Formula & Symmetry & System & Functional & Remark & Result & measured \\
\hline
VWTa2C4 & R-3m, rhombohedral & - & GGA-PBEsol & - & reflectance (589 nm) 51.91 %; optical constant n at 589 nm 2.485; imaginary part of the refractive index at 589 nm 2.920; optical constant n at 193 nm 2.140; imaginary part of the refractive index at 193 nm 2.378 & - \\
NbPt & P2/m, monoclinic & - & r²SCAN & - & reflectance (589 nm) 59.52 %; optical constant n at 589 nm 3.446; imaginary part of the refractive index at 589 nm 3.779; optical constant n at 193 nm 1.583; imaginary part of the refractive index at 193 nm 2.525 & - \\
Pt2Si3 & P63/mmc, hexagonal & - & GGA-PBEsol & - & reflectance (589 nm) 48.31 %; optical constant n at 589 nm 2.989; imaginary part of the refractive index at 589 nm 2.687; imaginary part of the refractive index at 193 nm 2.051 & - \\
CoCrCl6 & R-3, rhombohedral & - & GGA-PBEsol & - & reflectance (589 nm) 27.61 %; optical constant n at 589 nm 2.513; imaginary part of the refractive index at 589 nm 1.242; optical constant n at 193 nm 1.639; imaginary part of the refractive index at 193 nm 0.337 & - \\
GaAlO3 & Pnma, orthorhombic & on the lattice of ScAlO3 & HSE06+BSE & - & reflectance (589 nm) 12.03 %; optical constant n at 589 nm 2.062 & - \\
simple hexagonal Si & P6/mmm & started as Cmcm & r²SCAN+D4 & doubtful: differences from other cells or methods may come from unequal k-meshes, smearings or other settings & reflectance (589 nm) 60.30 %; optical constant n at 589 nm 2.984; imaginary part of the refractive index at 589 nm 3.768 & Si (Fd-3m): refractive index = 3.45 (infrared) \\
RbKAg2Cl6 & P-1 & - & r²SCAN & - & reflectance (589 nm) 7.524 %; optical constant n at 589 nm 1.421; imaginary part of the refractive index at 589 nm 0.534; optical constant n at 193 nm 1.885; imaginary part of the refractive index at 193 nm 0.211 & - \\
Ag2HgSiSe4 & Pmn21, orthorhombic & - & GGA-PBEsol & - & reflectance (589 nm) 32.43 %; optical constant n at 589 nm 3.427; imaginary part of the refractive index at 589 nm 0.830; optical constant n at 193 nm 1.897; imaginary part of the refractive index at 193 nm 1.799 & - \\
HfTiRhAu3 & P4mm, tetragonal & - & v2-sregTM & - & reflectance (589 nm) 50.29 %; optical constant n at 589 nm 4.140; imaginary part of the refractive index at 589 nm 2.625; optical constant n at 193 nm 1.439; imaginary part of the refractive index at 193 nm 2.366 & - \\
KBiSn2O6 & R3, rhombohedral & - & HSE06+BSE & - & reflectance (589 nm) 15.99 %; optical constant n at 589 nm 2.333 & - \\
Pd2In3 & P-3m1 & -1.2% biaxial strain in the (0001) plane & GGA-PBEsol & - & reflectance (589 nm) 58.92 %; optical constant n at 589 nm 2.715; imaginary part of the refractive index at 589 nm 3.554; optical constant n at 193 nm 1.244; imaginary part of the refractive index at 193 nm 1.878 & - \\
AgCd2GaO4 & Aem2, orthorhombic & - & GGA-PBEsol & - & reflectance (589 nm) 14.02 %; optical constant n at 589 nm 2.009; imaginary part of the refractive index at 589 nm 0.541; optical constant n at 193 nm 1.913; imaginary part of the refractive index at 193 nm 0.757 & - \\
CrRh2Pb & I4/mmm & +2% biaxial strain in the (001) plane & r²SCAN & - & reflectance (589 nm) 61.32 %; optical constant n at 589 nm 3.737; imaginary part of the refractive index at 589 nm 4.025; optical constant n at 193 nm 1.519; imaginary part of the refractive index at 193 nm 1.959 & - \\
Hf2Ni4ZnGa & P-3m1, trigonal & +1.6% uniaxial strain along [1-100] & WC & - & reflectance (589 nm) 47.20 %; optical constant n at 589 nm 2.745; imaginary part of the refractive index at 589 nm 2.602; optical constant n at 193 nm 1.292; imaginary part of the refractive index at 193 nm 2.254 & - \\
TiNi4Pt & F-43m, cubic & at 10 GPa & r²SCAN & - & reflectance (589 nm) 65.20 %; optical constant n at 589 nm 3.328; imaginary part of the refractive index at 589 nm 4.418; optical constant n at 193 nm 1.011; imaginary part of the refractive index at 193 nm 2.071 & - \\
ScTiCu4Ga2 & P4/mmm, tetragonal & - & GGA-PBEsol & - & reflectance (589 nm) 61.58 %; optical constant n at 589 nm 2.466; imaginary part of the refractive index at 589 nm 3.696; optical constant n at 193 nm 1.003; imaginary part of the refractive index at 193 nm 2.499 & - \\